Computed values

Ag<sub>2</sub>Ni<sub>2</sub>TeO<sub>6</sub> (space group C2/m, No. 12), (001) facet, top layer half a plane of Ag, then 3 O
functional: r2SCAN+U
local magnetic moment of the topmost Ni atoms: 1.68 μB

AlV2O4 (space group I41/amd), (001) surface, ending in half a plane of Al over V2O4
functional: r²SCAN
local magnetic moment of the topmost V atoms: 1.47 μB

CaFe<sub>4</sub>Al<sub>8</sub> (space group I4/mmm, No. 139), (110) facet, top layer half a plane of CaFe<sub>2</sub>, then 2 Al
functional: r²SCAN
local magnetic moment of the topmost Fe atoms: 2.74 μB

Ni<sub>2</sub>GaO<sub>4</sub> (space group Fd-3m, No. 227), (111) facet, top layer half a plane of Ni, then Ga
functional: r²SCAN
local magnetic moment of the topmost Ni atoms: 1.50 μB

In<sub>6</sub>IrO<sub>12</sub> (space group R-3, No. 148), (21-34) facet, top layer O, then In<sub>6</sub>IrO<sub>10</sub>
functional: r²SCAN
local magnetic moment of the topmost Ir atoms: 0.27 μB

Gd(NO3)(OH)2 (space group P21), (10-1) surface, ending in 2 O over H
functional: r2SCAN+rVV10
local magnetic moment of the topmost Gd atoms: 6.88 μB

LiCo<sub>2</sub>Ge (space group Fm-3m, No. 225), (110) facet, top layer LiCo<sub>2</sub>Ge, then LiCo<sub>2</sub>Ge
functional: r²SCAN
local magnetic moment of the topmost Co atoms: 1.39 μB

perovskite CuSeO<sub>3</sub>, (001) facet, top layer O, then 2 O
functional: r²SCAN
local magnetic moment of the topmost Cu atoms: 0.65 μB

wurtzite-stannite Cu<sub>2</sub>MnGeSe<sub>4</sub>, (110) facet, top layer MnSe, then CuSe
functional: r²SCAN
local magnetic moment of the topmost Mn atoms: 4.23 μB

Fe3PtN (space group Pm-3m), (110) surface, ending in half a plane of Fe over FePtN
functional: r²SCAN
local magnetic moment of the topmost Fe atoms: 2.96 μB
local magnetic moment of the topmost Pt atoms: 0.48 μB

MnSiO<sub>3</sub> (space group Pbcn, No. 60), (110) facet, top layer O, then Mn
functional: r2SCAN+U
local magnetic moment of the topmost Mn atoms: 4.03 μB

6H-perovskite Ba<sub>3</sub>NiRu<sub>2</sub>O<sub>9</sub>, (10-10) facet, top layer half a plane of Ba<sub>2</sub>Ni<sub>2</sub>, then O
functional: r2SCAN+U
local magnetic moment of the topmost Ni atoms: 1.47 μB
local magnetic moment of the topmost Ru atoms: 1.37 μB